Calculated properties

KBa2Ta3O9 [P-3m1]
functional: MACE-MPA-0 (machine-learned potential)
lowest ω_opt(Γ) (< 0 if imaginary): 93.40 cm⁻¹

SnGeSiO6 [P2]
functional: rigid-ion Morse (force field)
lowest ω_opt(Γ) (< 0 if imaginary): -38.50 cm⁻¹

GaB3N2P2 [P-6m2]
functional: DFT (LDA)
lowest ω_opt(Γ) (< 0 if imaginary): 28.60 cm⁻¹

VSi2 (vanadium disilicide) [I4/mmm], on the lattice of MoSi2
functional: PET-OMat-S (machine-learned potential)
lowest ω_opt(Γ) (< 0 if imaginary): 252.5 cm⁻¹

AuO2 (gold dioxide) [Fm-3m]
functional: MACE-MPA-0 (machine-learned potential)
lowest ω_opt(Γ) (< 0 if imaginary): 311.1 cm⁻¹

AuCu3-type ThSn3, -1% biaxial strain in the (001) plane
functional: DFT-PBEsol
lowest ω_opt(Γ) (< 0 if imaginary): 77.37 cm⁻¹

CoNi2Cu [I-4m2]
functional: EAM (force field)
lowest ω_opt(Γ) (< 0 if imaginary): 200.1 cm⁻¹

purple plague (AuAl2) [Fm-3m], -1.6% uniaxial strain along [001]
functional: PET-OMat-S (machine-learned potential)
lowest ω_opt(Γ) (< 0 if imaginary): 198.2 cm⁻¹

FeCo4Ni3 [P-4m2]
functional: MACE-MPA-0 (machine-learned potential)
lowest ω_opt(Γ) (< 0 if imaginary): 146.5 cm⁻¹

La4Pd3O10 [I4/mmm]
functional: SevenNet-l3i5 (machine-learned potential)
lowest ω_opt(Γ) (< 0 if imaginary): -216.4 cm⁻¹

Mg2CdZnO4 [P4/mmm]
functional: SevenNet-l3i5 (machine-learned potential)
lowest ω_opt(Γ) (< 0 if imaginary): 98.94 cm⁻¹

Cr2GaAs [P2_1]
functional: PET-OMat-S (machine-learned potential)
lowest ω_opt(Γ) (< 0 if imaginary): 104.0 cm⁻¹

Au3NbSe4 [P-43m]
functional: DFT (r2SCAN)
lowest ω_opt(Γ) (< 0 if imaginary): 28.21 cm⁻¹

Ag3Sn [Pm-3m]
functional: DFT-PBEsol
lowest ω_opt(Γ) (< 0 if imaginary): 89.40 cm⁻¹

MoS2 (molybdenum disulfide), two-dimensional crystal, +3% uniaxial strain along a shortest lattice vector
functional: PET-OMAD-S (machine-learned potential)
lowest ω_opt(Γ) (< 0 if imaginary): 263.7 cm⁻¹

PbCdH4 [P4/mmm]
functional: DFT (LDA)
lowest ω_opt(Γ) (< 0 if imaginary): -723.2 cm⁻¹